First-principles data

Crystal & Space group & Case & Functional & Remark & Result \\
\hline
Rb2TlInO4 & P2/m & - & MACE-MPA-0 (machine-learned potential) & - & lowest optical phonon at the zone centre (negative if imaginary) 65.97 cm⁻¹ \\
Al5P4As & Imm2 & - & r2SCAN & - & lowest optical phonon at the zone centre (negative if imaginary) 96.14 cm⁻¹; mean lattice thermal conductivity at 300 K 49.08 W/(m K); mean lattice thermal conductivity at 300 K with a single isotope of each element 49.08 W/(m K) \\
SrSbAsO$_{6}$ & P312 & - & r2SCAN & - & lowest optical phonon at the zone centre (negative if imaginary) 127.7 cm⁻¹; mean lattice thermal conductivity at 300 K 9.540 W/(m K); lattice thermal conductivity across the c axis at 300 K 11.69 W/(m K); lattice thermal conductivity along the c axis at 300 K 5.237 W/(m K); mean lattice thermal conductivity at 300 K with a single isotope of each element 9.587 W/(m K) \\
AuMg2N & No. 160 & - & PET-MAD-S 1.6 (machine-learned potential) & - & lowest optical phonon at the zone centre (negative if imaginary) 85.56 cm⁻¹ \\
Bi2Sb4O8Se & P-1 & on the lattice of Bi2Sb4O8S & MACE-MPA-0 (machine-learned potential) & - & lowest optical phonon at the zone centre (negative if imaginary) -31.71 cm⁻¹ \\
ordered In$_{0.5}$Al$_{0.5}$Si & P4/mmm & - & r2SCAN & - & lowest optical phonon at the zone centre (negative if imaginary) 52.55 cm⁻¹ \\
AgHgInSe3 & Cm & - & PET-OMat-S (machine-learned potential) & - & lowest optical phonon at the zone centre (negative if imaginary) 23.22 cm⁻¹ \\
Sr4Zn2SbAsBi2 & Cm & - & r2SCAN & - & lowest optical phonon at the zone centre (negative if imaginary) 40.48 cm⁻¹ \\
Zn$_{2}$SnSe$_{4}$ & I$\bar{4}$ & under 1.5 GPa pressure & PBEsol & - & lowest optical phonon at the zone centre (negative if imaginary) 67.04 cm⁻¹ \\
Zr6PtIn & Pm-3 & - & HSE12 & - & lowest optical phonon at the zone centre (negative if imaginary) 86.15 cm⁻¹ \\
YAlWO6 & P312 & - & PBEsol & - & lowest optical phonon at the zone centre (negative if imaginary) 125.7 cm⁻¹; mean electronic relative permittivity 4.554; long-wavelength refractive index (mean over directions) 2.134; birefringence (extraordinary less ordinary index) -0.095 \\
Rb$_{2}$NaMgF$_{6}$ & Fm$\bar{3}$m & - & PET-MAD-S 1.6 (machine-learned potential) & - & lowest optical phonon at the zone centre (negative if imaginary) 70.37 cm⁻¹ \\
ZnCuAg$_{4}$ & C2/m & - & PBEsol & - & lowest optical phonon at the zone centre (negative if imaginary) 52.21 cm⁻¹ \\
Rh$_{2}$In$_{2}$Sn & P$\bar{3}$m1 & - & vdW-DF & - & lowest optical phonon at the zone centre (negative if imaginary) 92.49 cm⁻¹ \\
K$_{2}$GaF$_{5}$ & P4/mmm & same cell size and shape as K$_{2}$AlF$_{5}$ & r²SCAN+D3(BJ)-ATM & - & lowest optical phonon at the zone centre (negative if imaginary) 94.20 cm⁻¹; mean electronic relative permittivity 1.917; long-wavelength refractive index (mean over directions) 1.384; birefringence (extraordinary less ordinary index) 0.022 \\
Sn2ReS2Se4 & No. 156 & - & r²SCAN+rVV10 & - & lowest optical phonon at the zone centre (negative if imaginary) 18.08 cm⁻¹ \\
beta-arsenic(III) telluride & - & (0001) in-plane biaxial strain of +0.8% & r²SCAN+D3(BJ) & - & lowest optical phonon at the zone centre (negative if imaginary) -35.50 cm⁻¹ \\
ordered WSi$_{0.5}$Ge$_{1.5}$ & C2 & - & PBEsol & - & lowest optical phonon at the zone centre (negative if imaginary) 109.0 cm⁻¹ \\
NaLiAg$_{2}$HfS$_{4}$ & P$\bar{4}$2m & (001) in-plane biaxial strain of +1% & r2SCAN & - & lowest optical phonon at the zone centre (negative if imaginary) 38.71 cm⁻¹; mean electronic relative permittivity 4.058; long-wavelength refractive index (mean over directions) 2.014; birefringence (extraordinary less ordinary index) -0.180 \\
Ti3Ir2NiAl3 & P-62m & - & PBEsol & - & lowest optical phonon at the zone centre (negative if imaginary) 98.14 cm⁻¹ \\
CsLiCdS$_{2}$ & I$\bar{4}$m2 & - & PET-OMat-S (machine-learned potential) & - & lowest optical phonon at the zone centre (negative if imaginary) 42.30 cm⁻¹ \\
AlVO4 & F-43m & - & PET-MAD-S 1.6 (machine-learned potential) & - & lowest optical phonon at the zone centre (negative if imaginary) -46.49 cm⁻¹ \\
Pt$_{3}$Pd$_{3}$Ag$_{3}$In$_{2}$Ga & Cmm2 & - & r2SCAN & - & lowest optical phonon at the zone centre (negative if imaginary) 68.70 cm⁻¹ \\
ZrNb2W3 & P4/mmm & - & PET-MAD-S 1.6 (machine-learned potential) & - & lowest optical phonon at the zone centre (negative if imaginary) 69.51 cm⁻¹ \\
CuPt$_{2}$Zn & I$\bar{4}$m2 & - & PBEsol & - & lowest optical phonon at the zone centre (negative if imaginary) 107.5 cm⁻¹; resistivity from phonons at 300 K (in the basal plane) 14.82 μΩ cm; resistivity from phonons at 300 K (along c) 13.05 μΩ cm; electron-phonon coupling constant λ 0.304; electrons' mean free path at 300 K 7.898 nm \\
BaLaNi$_{2}$Sb$_{2}$ & P$\bar{3}$m1 & - & r2SCAN & - & lowest optical phonon at the zone centre (negative if imaginary) 67.52 cm⁻¹ \\
Pt$_{7}$Cu & Fm$\bar{3}$m & - & EAM (force field) & - & lowest optical phonon at the zone centre (negative if imaginary) 71.12 cm⁻¹ \\
FeAsSiO & P4mm & - & PBEsol & not the ground state & lowest optical phonon at the zone centre (negative if imaginary) 42.21 cm⁻¹ \\
Fr$_{6}$S$_{2}$IBr & P$\bar{6}$m2 & - & PET-MAD-S 1.6 (machine-learned potential) & - & lowest optical phonon at the zone centre (negative if imaginary) -37.35 cm⁻¹ \\
SiSTe & R$\bar{3}$m & (0001) in-plane biaxial strain of +1.5% & rVV10 & - & lowest optical phonon at the zone centre (negative if imaginary) 24.66 cm⁻¹ \\
ZrRhCoAl & F$\bar{4}$3m & - & HISS & not the ground state & lowest optical phonon at the zone centre (negative if imaginary) 179.4 cm⁻¹ \\
GaAlN2 & P4/mmm & -3% uniaxial strain along [100] & r2SCAN & doubtful: the differences between the cells may be largely numerical noise or rounding & lowest optical phonon at the zone centre (negative if imaginary) 234.6 cm⁻¹ \\